cubic In₂O₃, point defect P_In, charge +2, on the In site with 6 O at 2.13 to 2.23 Å, atom: In with 6 O at 2.08 to 2.60 Å, 3.8 Å from the defect by HSE06 ΔSCF on r²SCAN geometries (remark: such values missed their lab check, which had only other elements) -> In 3d BE shift referenced to the same crystallographic site in the pristine host 1.00 eV, In 3d BE shift referenced to the mean over In sites in the pristine host 1.02 eV
amorphous InGaZnO4 of low density (5.24 g/cm³), In atom (neighbours O at 2.03, 2.08, 2.09, 2.17 and 2.36 Å; nearest metal Zn at 3.03 Å; 2.63 Å from the defect) at interstitial H (charge +1; as a hydroxyl; nearest metals Ga at 2.3 Å, Zn at 2.5 Å, In at 2.6 Å, Ga at 2.8 Å and Zn at 3.4 Å) by HSE06 ΔSCF on r²SCAN geometries (remark: not checked against measurements; a learned potential made the glass; includes a lasting rearrangement of the glass; without the cell's charged background, about 0.2 eV higher per unit of positive charge) -> In 3d chemical shift in binding energy, referenced to the average of all In sites in the defect-free film 0.14 eV
a-In–Ga–Zn–O with cation ratio In:Ga:Zn = 3:1:1, In atom (neighbours O at 2.09, 2.10, 2.19, 2.22, 2.32 and 2.62 Å; nearest metal Zn at 2.98 Å; 3.04 Å from the defect) at interstitial H (charge +1; as a hydroxyl; nearest metals In at 2.6 Å, In at 2.6 Å, In at 3.0 Å, Ga at 3.2 Å and In at 3.8 Å) by r²SCAN ΔSCF (remark: not checked against measurements; a learned potential made the glass; without the cell's charged background, about 0.2 eV higher per unit of positive charge) -> In 3d chemical shift in binding energy, referenced to the average of all In sites in the defect-free film 0.41 eV
amorphous In-Ga-Zn oxide (In:Ga:Zn = 1:2:1), In atom (neighbours O at 2.14, 2.15, 2.17, 2.19, 2.34 and 2.36 Å; nearest metal Zn at 2.93 Å), defect-free, quenched sample 2 by r²SCAN ΔSCF (remark: not checked against measurements; a learned potential made the glass) -> In 3d chemical shift in binding energy, referenced to the average of all In sites in the defect-free film 0.05 eV